{"formula": "CaF12SrTi2", "sg": "R-3m, No. 166", "xc": "HSE06", "remark": "doubtful: the cell and its end members may not have kept one structure", "ΔH_mix relative to SrTiF6 (R-3m) and CaTiF6 (R-3m) [meV per atom]": -1.656}